DFT results

- B4PAs2Sb (space group Cm), neutral B vacancy (next to 1 As, 2 P and 1 Sb), 48-atom cell, from the pure elements: HSE06 (remark: doubtful: it includes the strain energy of another functional's geometry) E<sub>f</sub> 2.92 eV
- Zr<sub>2</sub>PdGe<sub>2</sub> (space group P4/mbm, No. 127), V<sub>Ge</sub><sup>0</sup>, 30-atom supercell, referenced to the pure elements: r2SCAN E<sub>f</sub> 2.31 eV
- ordered PbS<sub>0.2</sub>Te<sub>0.8</sub> (space group C2/m, No. 12), Cu<sub>i</sub><sup>0</sup>, 30-atom supercell, referenced to the pure elements: MACE-MPA-0 (machine-learned potential) E<sub>f</sub> 0.47 eV
- Nb<sub>14</sub>RuPt (space group Cmmm, No. 65), Pt<sub>Nb</sub><sup>0</sup> (site 2 of 6), 32-atom supercell, referenced to the pure elements: HSE06 (remark: doubtful: it includes the strain energy of another functional's geometry) E<sub>f</sub> -1.82 eV
- Al<sub>4</sub>PAsSb<sub>2</sub> (space group R3m, No. 160), Al<sub>Sb</sub><sup>0</sup> (site 2 of 2), 32-atom supercell, referenced to the pure elements: WC (remark: doubtful: it includes the strain energy of another functional's geometry) E<sub>f</sub> 1.88 eV
- Sc<sub>5</sub>Cu<sub>2</sub> (space group C2/c, No. 15), Cu<sub>Sc</sub><sup>0</sup> (next to 2 Cu), 28-atom cell, Cu-rich growth conditions: r2SCAN E<sub>f</sub> 0.35 eV
- Ta2MoN3 (space group P-62m), neutral Ta-on-Mo antisite, 36-atom cell, from the pure elements: PET-OMat-S (machine-learned potential) E<sub>f</sub> -1.41 eV
- Ti<sub>5</sub>NbCN<sub>5</sub> (space group P3m1, No. 156), C<sub>N</sub><sup>0</sup> (site 5 of 5), 48-atom supercell, referenced to the pure elements: r2SCAN (remark: doubtful: the cells may differ in a second way, such as a distortion that only some of them made, so their differences needn't come from the stated change) E<sub>f</sub> 1.46 eV
- InGa<sub>3</sub>AsSb<sub>3</sub> (space group Cm, No. 8), V<sub>Ga</sub><sup>0</sup> (next to 3 As, 1 Ga, 1 In and 1 Sb), 32-atom supercell, referenced to the pure elements: r2SCAN E<sub>f</sub> 0.14 eV
- AlB3P3As (space group Pm), neutral As vacancy, 32-atom cell, from the pure elements: LAK (remark: doubtful: it includes the strain energy of another functional's geometry) E<sub>f</sub> 2.85 eV
- Ge7C (space group Imm2), neutral C-on-Ge antisite (site 2 of 7), 32-atom cell, C-rich: HSE06 (remark: doubtful: it includes the strain energy of another functional's geometry) E<sub>f</sub> 2.78 eV
- CaPd<sub>2</sub>Ag<sub>4</sub> (space group I4/mmm, No. 139), Ag<sub>Pd</sub><sup>0</sup>, 28-atom supercell, referenced to the pure elements: LDA (remark: doubtful: it includes the strain energy of another functional's geometry) E<sub>f</sub> 0.10 eV
- Ga<sub>5</sub>AlN<sub>5</sub>As (space group P3m1, No. 156), V<sub>As</sub><sup>0</sup>, 48-atom supercell, referenced to the pure elements: r2SCAN (remark: doubtful: it includes the strain energy of another functional's geometry) E<sub>f</sub> -0.93 eV
- NbRu<sub>5</sub>NiAl<sub>5</sub> (space group I-4m2, No. 119), V<sub>Al</sub><sup>0</sup> (site 3 of 3), 24-atom supercell, referenced to the pure elements: r²SCAN+rVV10 E<sub>f</sub> 4.43 eV
- ordered Mg<sub>0.5</sub>Cd<sub>0.5</sub>O (space group Pmmn, No. 59), Cd<sub>Mg</sub><sup>0</sup>, 32-atom supercell, referenced to the pure elements: optB86b-vdW (remark: doubtful: it includes the strain energy of another functional's geometry) E<sub>f</sub> 3.85 eV
- TiNi3Si4 (space group Pm), neutral Si vacancy (site 4 of 4), 32-atom cell, from the pure elements: HSE06 (remark: doubtful: it includes the strain energy of another functional's geometry) E<sub>f</sub> 1.39 eV